{"compound": "gas-phase reaction ReO3I → ReO3 + I", "method": "PBE0-D3(BJ)", "Re-I distance to the leaving ligand in the reactant [Å]": 2.575, "total Wiberg-Mayer bond order to the leaving ligand": 0.89, "relaxed force constant of the bond that breaks [N/m]": 221, "Bader charge on the leaving ligand in the reactant [e]": -0.22, "electronic dissociation energy to unrelaxed fragments [kJ/mol]": 326}
{"compound": "gas-phase reaction ReI(CO)5 → Re(CO)5 + I", "method": "PBE0-D3(BJ)", "Re-I distance to the leaving ligand in the reactant [Å]": 2.801, "total Wiberg-Mayer bond order to the leaving ligand": 0.42, "relaxed force constant of the bond that breaks [N/m]": 137, "Bader charge on the leaving ligand in the reactant [e]": -0.44, "electronic dissociation energy to unrelaxed fragments [kJ/mol]": 289}